amorphous InGaZnO4 of low density (4.75 g/cm³), O atom (of a hydroxyl; neighbours Zn at 2.09 Å (which has 4 O), Zn at 2.11 Å (4 O), In at 2.26 Å (6 O); H at 0.975 Å; 0.98 Å from the defect) at interstitial H (charge +1; as a hydroxyl; nearest metals Zn at 2.4 Å, In at 2.5 Å, Zn at 2.6 Å, Ga at 3.3 Å and Ga at 3.7 Å) by r2SCAN meta-GGA (remark: such values missed their lab check; a learned potential made the glass) => ¹⁷O quadrupole coupling C_Q (eQV_zz/h) -5.22 MHz, electric field gradient asymmetry parameter 0.45